Formula, Space group, Case, Functional, Mean atomic volume [Å3/atom]
Ga₂TeSe, R3m, under biaxial strain of +1% in the (0001) plane, SevenNet-0+D3(BJ) (machine-learned potential), 27.2